ordered PdNiGe0.5Si1.5 (No. 6) by GGA-PBEsol -> lowest ω_opt(Γ) (< 0 if imaginary) 103.0 1/cm
C5HfNb4 (No. 166) by PET-OMat-S (machine-learned potential) -> lowest ω_opt(Γ) (< 0 if imaginary) 92.03 1/cm
ordered Sc0.5In0.5N (No. 166), -2.25% uniaxial deformation along [0001], cell otherwise fixed by GGA-PBEsol -> lowest ω_opt(Γ) (< 0 if imaginary) 146.7 1/cm, average electronic part of the relative permittivity 8.994
CGa2S (No. 156), biaxially strained by +1.2% in the (10-10) plane by GGA-PBEsol -> lowest ω_opt(Γ) (< 0 if imaginary) 97.49 1/cm
ordered InTe0.25Se0.25S0.5 (No. 42) by MACE-MPA-0 (machine-learned potential) -> lowest ω_opt(Γ) (< 0 if imaginary) -39.57 1/cm
BaSe3 (P-421m), -1.5% uniaxial strain along [100] by GGA-PBEsol -> lowest ω_opt(Γ) (< 0 if imaginary) 59.35 1/cm
S2Zr, nanosheet, ε_biax = -1.5% in plane by GFN1-xTB (tight binding) -> lowest ω_opt(Γ) (< 0 if imaginary) 175.7 1/cm
ordered ZnSe0.4Te0.6 (No. 119) by Stillinger-Weber (force field) -> lowest ω_opt(Γ) (< 0 if imaginary) 52.26 1/cm
NbO2 (No. 136), constrained to the RuO2 lattice by MACE-MPA-0 (machine-learned potential) -> lowest ω_opt(Γ) (< 0 if imaginary) -124.4 1/cm
CdCeCuO4 (No. 107) by SevenNet-0 (machine-learned potential) -> lowest ω_opt(Γ) (< 0 if imaginary) 63.70 1/cm
beta-Si2W, biaxially strained by -4.5% in the (0001) plane by revPBE -> lowest ω_opt(Γ) (< 0 if imaginary) 150.1 1/cm
ordered Mg0.5Zn0.5Se (No. 123) by GGA-PBEsol -> lowest ω_opt(Γ) (< 0 if imaginary) 57.29 1/cm
WO3 (Pm-3m), -2% uniaxial strain along [001] by rev-vdW-DF2 -> lowest ω_opt(Γ) (< 0 if imaginary) -290.1 1/cm
Si-XII, +1% (0001) biaxial strain, out-of-plane dimension fixed by SevenNet-0 (machine-learned potential) -> lowest ω_opt(Γ) (< 0 if imaginary) 111.2 1/cm
CoGaMn2N (No. 123) by PET-OMat-S (machine-learned potential) -> lowest ω_opt(Γ) (< 0 if imaginary) 98.39 1/cm
HfMo2N3 (P-3m1) by MACE-MPA-0 (machine-learned potential) -> lowest ω_opt(Γ) (< 0 if imaginary) 61.71 1/cm
Bi2Te3, nanosheet by PBEsol+D3(BJ) -> lowest ω_opt(Γ) (< 0 if imaginary) 40.70 1/cm
AsGa, biaxially strained by +1.5% in the (110) plane by LDA -> lowest ω_opt(Γ) (< 0 if imaginary) 261.1 1/cm
CPd4 (No. 221) by GGA-PBE -> lowest ω_opt(Γ) (< 0 if imaginary) -162.5 1/cm
CGePb2 (No. 160) by PET-OMat-S (machine-learned potential) -> lowest ω_opt(Γ) (< 0 if imaginary) 39.68 1/cm
ordered Cs0.5Na0.5F (No. 166) by GGA-PBEsol -> lowest ω_opt(Γ) (< 0 if imaginary) 81.12 1/cm, average electronic part of the relative permittivity 2.329
AlN (No. 194) by LDA -> lowest ω_opt(Γ) (< 0 if imaginary) -50.31 1/cm
Li2S4SnSr (No. 121), 1 GPa by r²SCAN -> lowest ω_opt(Γ) (< 0 if imaginary) 101.8 1/cm, average electronic part of the relative permittivity 4.723, polarization-averaged long-wavelength refractive index 2.173, Δn (n_e − n_o) -0.031
tetragonal O3PbTi, constrained to the BaTiO3 lattice by GGA-PBE -> lowest ω_opt(Γ) (< 0 if imaginary) 77.33 1/cm, average electronic part of the relative permittivity 6.806, polarization-averaged long-wavelength refractive index 2.609, Δn (n_e − n_o) -0.106 [measured: unstrained O3PbTi (P4mm): electronic permittivity = 7 (300 K); unstrained O3PbTi (tetragonal, P4mm): refractive index = 2.75 (at 589 nm)]
O8TiV3 (No. 12) by SevenNet-l3i5 (machine-learned potential) -> lowest ω_opt(Γ) (< 0 if imaginary) -62.25 1/cm
W2Mo (P-3m1), +3% biaxial strain in the (0001) plane by GGA-PBEsol -> lowest ω_opt(Γ) (< 0 if imaginary) 142.4 1/cm
Cl4PdRb2 (No. 123) by MACE-MPA-0 (machine-learned potential) -> lowest ω_opt(Γ) (< 0 if imaginary) 57.57 1/cm
anatase-type ZrO2 (I41/amd), -0.75% uniaxial strain along [001] by GGA-PBEsol -> lowest ω_opt(Γ) (< 0 if imaginary) 129.7 1/cm, average electronic part of the relative permittivity 4.480, polarization-averaged long-wavelength refractive index 2.117, Δn (n_e − n_o) -0.047 [measured: unstrained ZrO2 (baddeleyite, P21/c): size of the birefringence = 0.07 (greatest minus least index); unstrained ZrO2 (phase not stated): electronic permittivity = 4.8 (from refractive index squared), refractive index = 2.19 (average index)]
B2Ru (No. 59), under uniaxial strain of -2.4% in the [100] direction by GGA-PBE -> lowest ω_opt(Γ) (< 0 if imaginary) 139.0 1/cm
B1 HNa, +1% (001) biaxial strain, out-of-plane dimension fixed by GGA-PBEsol -> lowest ω_opt(Γ) (< 0 if imaginary) 486.8 1/cm, average electronic part of the relative permittivity 3.257, polarization-averaged long-wavelength refractive index 1.805, Δn (n_e − n_o) -0.005 [measured: unstrained HNa (Fm-3m): refractive index = 1.47 (at 589 nm, 298 K)]
ordered Hf0.5Zr0.5N (No. 123), under uniaxial strain of -2% in the [100] direction by GGA-PBEsol -> lowest ω_opt(Γ) (< 0 if imaginary) 177.2 1/cm
B2La (No. 139) by PBE+D3(BJ) -> lowest ω_opt(Γ) (< 0 if imaginary) 158.1 1/cm